Task: estimate the LDA result for MoCu2 (I4/mmm).
Answer: average DOS within approximately ±0.2 eV of the Fermi level 0.625 states/eV per atom and average Fermi velocity 5.347 10⁵ m/s

Q: What does r²SCAN give for L12 MnNi3 (Pm-3m) (+1% uniaxial strain parallel to [001])?
A: The density is 8.563 g/cc, the mean NN distance is 2.500 angstrom, the shortest bond length from Ni to its first coordination sphere is 2.500 angstrom, the longest Ni–X distance (X = first-shell neighbor) is 2.517 angstrom and the mean lateral strain ε_lat is -0.346 %.

Task: estimate the PBEsol result for YCuAu4 (R3m).
Answer: heat of formation -0.47 eV atom⁻¹

Q: What does SCAN+rVV10 give for AuAg (R-3m)?
A: The calculated bandgap energy is 0.00 eV.